First-principles data

optB88-vdW//rev-vdW-DF2 run on reaction Ru(hfac)2(CO)2* + O* → Ru(hfac)(CO)2* + CF3C(O)2CHC(CF3)O* on Ru(0001), hfac: hexafluoroacetylacetonate (remark: this method puts whole depositions too far uphill) finished: ΔE of reaction with adsorbates at infinite separation = -0.23 eV
r2SCAN+rVV10//rev-vdW-DF2 run on *SiH2I → *SiH2 + *I over Mo(110) (remark: not checked against measurements) finished: ΔE of reaction with adsorbates at infinite separation = -1.59 eV